{"formula": "AlCl3 on the AlN(0001) surface with three F atoms per four top-layer Al", "case": "intact molecule, surface coverage 1.00 nm^-2", "xc": "r2SCAN+rVV10", "remark": "partly dissociated, with a bond stretched by over 18%; the slab has an unscreened polarization field; at best metastable, as a reacted form is lower in r2SCAN+rVV10; a bond of the surface opens", "shortest bond length between an Cl atom of the adsorbate and an Al atom of the surface [Å]": 2.21, "shortest bond length between an Al atom of the adsorbate and an F atom of the surface [Å]": 1.76, "largest change in aluminum-chlorine bond length on adsorption [Å]": 0.493}
{"formula": "TiCl4 on hydroxylated α-Al2O3 (1-102) with 4.1 on-top OH and 4.1 bridging OH groups per nm²", "case": "intact molecule, surface coverage 0.82 nm^-2", "xc": "r2SCAN+rVV10", "remark": "a bond of the surface opens", "shortest bond length between an Cl atom of the adsorbate and an Al atom of the surface [Å]": 2.31, "shortest bond length between an Ti atom of the adsorbate and an O atom of the surface [Å]": 1.91, "shortest H-bond distance r(H···Cl), surface O-H donor [Å]": 2.21, "largest change in titanium-chlorine bond length on adsorption [Å]": 0.381}
{"formula": "Ni(CH3N(CH2)CH2CH2N(CH3)CH3)Cl2 adsorbed on Al/Ni-terminated NiAl(110)", "xc": "rev-vdW-DF2", "remark": "some starts fell apart, so it may be short-lived", "closest Cl(ads)–Al(surf) contact [Å]": 2.38, "longest C–N bond in the adsorbed species [Å]": 1.50, "C-C bond length of the adsorbed species [Å]": 1.53, "intramolecular Ni–N bond length of the adsorbed species [Å]": 2.12, "longest Ni–Cl bond in the adsorbed species [Å]": 2.54}
{"formula": "adsorbed Cl atom on the bare (111) surface of aluminum", "case": "surface concentration 0.91E14 cm-2", "xc": "rev-vdW-DF2", "shortest bond length between an Cl atom of the adsorbate and an Al atom of the surface [Å]": 2.19}